Calculated properties

G0W0@HSE06 gives NASICON-type KHf2(PO4)3 (start: HSE06) a smallest direct quasiparticle gap from G0W0 on top of HSE06 of 8.96 eV and a difference between the lowest direct and fundamental band gaps (E_dir − E_g) from G₀W₀ on top of HSE06 of 0.01 eV.

G0W0@HSE06 gives InGa2N3 [Cmc21] (start: HSE06) a smallest direct quasiparticle gap from G0W0 on top of HSE06 of 2.66 eV and a difference between the lowest direct and fundamental band gaps (E_dir − E_g) from G₀W₀ on top of HSE06 of 0.00 eV.